DFT results

a-InGaO (In:Ga = 1:5), O atom (neighbours Ga at 1.87 Å (which has 4 O), Ga at 1.88 Å (5 O), Ga at 1.91 Å (5 O)), pristine, quenched model 7, 1 eV broadening, energies calibrated against the measured ZnO peak by LAK with a full core hole on r2SCAN geometries (remark: such values missed their lab check; a learned potential made the glass) => O K-edge onset energy (σ = 0.25 Mb) 532.75 eV, O K-edge XAS intensity-weighted average energy (IWAE, 528–548 eV) 538.94 eV, O K-edge XANES peak energy (peak 1 of 3) 534.6 eV, E_peak (O K-edge XAS, 2nd of 3 peaks) 541.5 eV, oxygen K-edge NEXAFS peak position (3rd peak out of 3) 544.5 eV
carbon in #227, Si substitutional adjacent to a vacancy, charge 0, spin 1, about D3d symmetry, nucleus: C with 4 C at 1.52 to 1.55 Å, 1.52 Å from the atom with the most spin, mean of 12 alike by PBEsol on HSE06 geometries => isotropic HFCC for ¹³C -1.30 MHz, dipolar ¹³C hyperfine coupling constant T (A∥ = a_iso + 2T) 0.98 MHz, ∫(ρ↑ − ρ↓) dV over the atom's Voronoi cell 0.013 electrons
bare monoclinic WO3(001) substrate, ordered monolayer of the thiol C11H25NS (R-SH → RS* + H*, R = 11-aminoundecyl, H* on a surface anion), surface density 1.84 molecules per nm², 1 in each cell by rev-vdW-DF2 (remark: this kind of calculation missed its lab check; protons moved, so the layer isn't quite the equation's product) => adlayer thickness from the outermost atom of the uncoated surface to that of the adsorbates, disregarding hydrogen 5.5 Å
the reaction Ru(CH3)Cp(CO)2* + O* → Ru(CH2)Cp(CO)2* + OH* on Ru(0001) precovered with 10.1 O per nm², 1.59 nm² cell by rev-vdW-DF2 (remark: this method missed its lab check on clean surfaces' barriers; the barrier may be too high, as the path starts above the reactants' lowest state; the clean surface's cell may differ in width; it binds differently on the clean surface) => difference in gas-referenced transition-state energy between the covered and clean surfaces (covered − clean) 2.87 eV
the third transition state in the aqueous cleavage of the Si-Si bond of Si(SiH3)F2-SiH3 (a cluster model of silicon) by HF2⁻, 4 further explicit waters, etchant at 1 mol/L, associative path; at this point: Si-Si breaks by ωB97M-V/SMD//B3LYP-D4 => Si-Si Wiberg bond order (bond to the leaving group) 0.26, q_IAO(central Si) 1.59 e, IAO atomic charge on the departing Si atom -0.20 e
α-quartz silica, Ir at an interstitial site, defect charge +2, electron spin 1/2, point symmetry ~C1 by HSE06 => sum of Ir atomic spin populations 0.85 electrons, sum of O atomic spin populations 0.14 electrons, sum of Si atomic spin populations 0.00 electrons
adsorbed iron cluster of 3 atoms on clean RuAl(110), most stable isomer lying flat on the surface by PBEsol => min. d(Fe–Fe), intracluster 2.38 Å, distance to the nearest surface Ru atom 2.34 Å, net Bader charge of the cluster -0.13 e, net spin magnetisation of the cluster by Hirshfeld partitioning 9.1 μB, adhesion energy relative to the free cluster frozen in its supported geometry (positive = bound) 9.24 eV
amorphous In-Ga-Zn oxide (In:Ga:Zn = 1:3:2), O atom (bonded to 1 In and 2 Ga at 1.85 to 2.17 Å), defect-free, quenched sample 6 by HSE06 on r2SCAN geometries (remark: such values missed their lab check; a learned potential made the glass) => C_Q(¹⁷O) 5.08 MHz
pristine monoclinic HfO2(-111), Cl atom (in Cl4Nb; bonded to Nb, and to Hf of the surface; one of 3 alike) of reacted NbCl5 (split into Cl4Nb (on Hf and O) and Cl (on Hf)), adsorption density 0.76 nm⁻² by PBEsol ΔSCF on r2SCAN+rVV10 geometries (remark: its lab check passed, but had no case like this; other products may be lower) => E_B(Cl 2p3/2) (adsorbate-free surface E_vac = 0, calibrated to one experimental line) 203.94 eV
alpha-alumina, Zr dopant on an Al site adjacent to H at an interstitial site, charge -1, spin 1/2, about C1 symmetry, nucleus: O with 3 Al at 1.82 to 1.92 Å and 1 Zr at 2.07 Å, 2.07 Å from the atom with the most spin by r2SCAN on HSE06 geometries (remark: in a test radical the isotropic part was over 25% off the all-electron value) => isotropic hyperfine parameter a for ¹⁷O -3.37 MHz, ¹⁷O anisotropic hfi parameter (A∥ − a)/2 -4.77 MHz
ordered In0.25Al0.75P in #215, Sn dopant on a P site, alloy with ordered site occupancies by HSE06 (remark: the host's gap may be too narrow; not checked against measurements) => (+1/0) donor level above the valence band 0.55 eV, (+1/0) donor level below the conduction band 1.86 eV, (0/−1) acceptor level above the valence band 1.07 eV, (0/−1) acceptor level below the conduction band 1.34 eV
bare m-ZrO2(-111) with adsorbed TiI4, coverage 0.75 × 10¹⁴ cm⁻², molecular state by RPBE-D3//r2SCAN+rVV10 (remark: not checked against measurements; at best metastable, as a reacted form is lower in r2SCAN+rVV10) => adsorption energy (negative if bound) -2.57 eV
otherwise clean AlN(10-10) surface, reaction C2H5* + H* → C2H6(g) (recombinative desorption) at two top atoms that face each other across a trough (Al-C2H5 and N-H), computational cell spanning 1.23 nm^2 by HSE06-D3(BJ)//r2SCAN+rVV10 (remark: not checked against measurements; the initial surface has a lower form) => energy of the separated products relative to the initial state 1.18 eV
4H-silicon carbide, Ga dopant on a Si site adjacent to a Mg dopant on a Si site, 4H polytype, charge 0, spin 3/2, on the hexagonal site of Si and the quasi-cubic site of Si, about Cs symmetry, nucleus: Si with 4 C at 1.82 to 1.89 Å, 1.82 Å from the atom with the most spin, mean of 2 alike by PBEsol on HSE06 geometries => ∫(ρ↑ − ρ↓) dV over the atom's Voronoi cell 0.014 electrons
layered hexagonal (held flat) AlN with Ca on 12.5% of the cation sites and compensating vacancies on 4.17% of the N sites, stress-free, one quasi-random Al42Ca6N46 cell by PBEsol (remark: not checked against measurements) => energy relative to the wurtzite phase 148.4 meV per formula unit
cubic yttrium oxide, N dopant on an O site adjacent to a missing Y atom, charge -3, spin 1/2, on the Y site with 6 O at a mean 2.28 Å, about C1 symmetry, nucleus: O with 4 Y at 2.23 to 2.43 Å, 2.87 Å from the atom with the most spin by HSE06 => smallest-magnitude principal value of the ¹⁷O hyperfine tensor -1.34 MHz, intermediate-magnitude principal value of the ¹⁷O hyperfine tensor -1.41 MHz, oxygen-17 hyperfine interaction tensor eigenvalue farthest from zero -9.69 MHz, A_iso^core(¹⁷O) 2.10 MHz